Calculated properties

Within HSE06, the point defect $\mathrm{Hg_{Se}}$ (q = 0) in ordered Hg$_{0.5}$Zn$_{0.5}$Se [P-4m2, tetragonal] (32-atom cell) is found to have an avg. 1NN radial relaxation around the defect (+ outward, − inward) of 0.074 Å and a maximum host-atom displacement of 0.729 Å. Within PET-OMat-S (machine-learned potential), the point defect $\mathrm{Si_{As}}$ (site 2 of 2) in Ba$_2$GeAs$_2$ [P2$_1$/c, monoclinic] (1 in 16) is found to have a ΔE$_{sub}$ of 1.7 eV. Within r2SCAN, Cs$_2$SeCl$_6$(1 1 0) [Fm-3m, cubic] (3.6 Å film) is found to have a surface energy γ of 0.1 J/m². Within PBEsol, Sr$_2$IrCdIn [Cm, monoclinic] is found to have a volume of 28 A^3/atom. The point defect $\mathrm{V_{Y}}$ (q = 0) (next to 3 Ga, 12 Ni and 1 Y) in Y$_3$Ni$_8$Ga [Cm, monoclinic] (36-atom cell) was studied in SG4, where its density of states within about 0.4 eV of the Fermi energy equals 0.837 states/eV per atom. FePdNi6 [P-6m2] was studied in HSE06, where its maximum local spin moment equals 3.460 μ_B. The point defect $\mathrm{Al_{Si}}$ (4-fold site) in PuPt$_2$Si$_2$ [Cmme, orthorhombic] (1 in 12) was studied in PET-OMat-S (machine-learned potential) (remark: not the ground state), where its ΔE$_{sub}$ equals -0.2 eV. Experiment gives MgMoO4 (C2/m) a formation enthalpy of -1400.4 kJ/mol (monoclinic, 298 K). beta-MgMoO$_4$ was studied in r2SCAN+rVV10 (remark: doubtful: it includes the strain energy of another functional's geometry), where its heat of formation equals -2.5 eV atom⁻¹. The point defect $\mathrm{Zr_{Lu}}$ in LuCuPbSe$_3$ [Cmcm, orthorhombic] (1 in 6) was studied in r2SCAN, where its lattice parameter a equals 3.995 Å, its unit-cell edge length b equals 13.55 Å, its unit-cell parameter c equals 10.37 Å, its mean dopant-site bond length (CN = 6) equals 2.757 Å and its relative change in mean atomic volume equals -0.666 %. The point defect $\mathrm{V_{Pd}}$ (q = 0) (next to 2 Se and 4 Te) in ordered PdTe$_{1.5}$Se$_{0.5}$ [P2$_1$, monoclinic] (24-atom cell, from the pure elements) was studied in vdW-DF3-opt2 (remark: doubtful: it includes the strain energy of another functional's geometry), where its defect formation enthalpy ΔH$_f$ equals 1.0 eV. VAu$_3$(1 0 0) [P4/nmm, tetragonal] (9.3 Å film) was studied in HSE06, where its calculated band gap equals 0.0 eV. Ta3WCu4Al4 [Cm] was studied in optPBE-vdW, where its density of states within about 0.4 eV of the Fermi energy equals 0.426 states/eV per atom. NbW$_3$Se$_5$Te$_3$ [P1, triclinic] was studied in optB88-vdW, where its density of states within about 0.4 eV of the Fermi energy equals 0.457 states/eV per atom. The point defect $\mathrm{Cu_{Ga}}$ (q = 0) in Cu$_9$ZnGa$_2$ [P4/mmm, tetragonal] (48-atom cell, from the pure elements) was studied in SOGGA (remark: doubtful: it includes the strain energy of another functional's geometry), where its defect formation enthalpy ΔH$_f$ equals 0.6 eV. TiRuIr$_2$O$_8$ [Imm2, orthorhombic] was studied in MACE-MPA-0 (machine-learned potential), where its heat of formation equals -1.5 eV atom⁻¹. Mg$_3$AuAg$_2$(1 0 1) [P4/mmm, tetragonal] (9.3 Å film) was studied in mBEEF (remark: doubtful: it includes the strain energy of another functional's geometry), where its surface energy γ equals 1.1 J/m².